Calculated properties

PBEsol ΔSCF on r2SCAN+rVV10 geometries gives a surface Si atom (bonded to Si and 2 Ge, and to F of the adsorbate; 0.5 Å below the adsorbate-free surface's top heavy atom) beside reacted F2 (split into 2 × F (on Si)) on clean Si₀.₅Ge₀.₅(100)-p(2×2) with buckled dimers (areal coverage of 0.82 per square nanometer) (remark: one random arrangement of the alloy; other products may be lower) a Si 2p3/2 binding energy (referenced to the vacuum level of the adsorbate-free surface, calibrated to one measured line) of 105.27 eV and a binding energy offset of the silicon 2p3/2 photoemission peak from the substrate's own peak of 0.98 eV.

HSE06 ΔSCF on r2SCAN+rVV10 geometries predicts that a Si atom (bonded to 3 H and N; one of 2 alike) of intact adsorbed trisilylamine on bare monoclinic-phase HfO₂ (1̄11) substrate (areal coverage of 0.76 per square nanometer) (remark: its lab check passed, but had no case like this; at best metastable, as a reacted form is lower) has a Si 2p3/2 binding energy (referenced to the vacuum level of the adsorbate-free surface, calibrated to one measured line) of 106.52 eV.

PBEsol ΔSCF on r2SCAN+rVV10 geometries predicts that a Si atom (in C4H13N2Si; bonded to H and 2 N, and to N of the surface) of the adsorbed product of the step N-SiH2(NHtBu)* + NH2 → N-SiH(NH2)(NHtBu)* + H (earlier: SiH2(NHtBu)2 binds at N-H and loses NHtBu as tBuNH2) on β-Si₃N₄ (0001) with surface densities of 6.0 nm⁻² for NH₂ and 6.0 nm⁻² for NH (areal coverage of 0.67 per square nanometer) (remark: its lab check passed, but had no case like this; the product may have lower forms) has a Si 2p3/2 binding energy (referenced to the vacuum level of the adsorbate-free surface, calibrated to one measured line) of 105.02 eV and a binding energy offset of the silicon 2p3/2 photoemission peak from the substrate's own peak of 0.47 eV.

PBEsol ΔSCF on r2SCAN+rVV10 geometries predicts that a surface Si atom (bonded to 3 Si, and to O of the adsorbate; 1.5 Å below the adsorbate-free surface's top heavy atom) beside reacted Si(OEt)4 (split into C6H15FO3Si (with F from the slab, with no bond to the surface) and C2H5O (on Si)) on Si(100)-(2×1):F with F–Si–Si–F dimers (areal coverage of 0.85 per square nanometer) (remark: its lab check passed, but had no case like this; other products may be lower) has a Si 2p3/2 binding energy (referenced to the vacuum level of the adsorbate-free surface, calibrated to one measured line) of 106.19 eV and a binding energy offset of the silicon 2p3/2 photoemission peak from the substrate's own peak of 0.56 eV.